crystal & symmetry & system & functional & remark & result \\
\hline
alpha-Al2O3 & R-3c & Mg on Al's site next to interstitial H, charge +1, spin 1/2, about C1 symmetry, nucleus: Al with 6 O at 1.84 to 2.05 Å, 1.99 Å from the atom with the most spin & PBEsol on HSE06 geometries & this charge is never the stable one; the sign means little, as η is near 1 & quadrupole coupling constant CQ(²⁷Al) -4.83 MHz \\
AlN & - & aluminum antisite on the nitrogen site (Al_N), charge 0, spin 1, about C3v symmetry, nucleus: Al with 4 N at 1.87 to 1.90 Å, 4.88 Å from the atom with the most spin, mean of 6 alike & PBEsol on HSE06 geometries & - & quadrupole coupling constant CQ(²⁷Al) 2.63 MHz; net spin within the atom's Voronoi cell 0.008 electrons \\